According to BEEF-vdW against the same mixture relaxed again, Hf5Si3 (P63/mcm) (compare: mixture) has a reaction energy for formation from competing phases with the BEEF-vdW functional of 41 meV/atom.

At the BEEF-vdW against the same mixture relaxed again level, PtPb2 (I4/mcm) (compare: mixture) (remark: relaxed again to a volume 9% larger than its try's) shows a reaction energy for formation from competing phases with the BEEF-vdW functional of 16 meV/atom.

According to BEEF-vdW against the same mixture relaxed again, CaLaAlO4 (I4mm) (compare: mixture) has a reaction energy for formation from competing phases with the BEEF-vdW functional of 26 meV/atom.

At the BEEF-vdW against the same mixture relaxed again level, BiSc6S4 (Cmcm) (compare: mixture) shows a reaction energy for formation from competing phases with the BEEF-vdW functional of 17 meV/atom.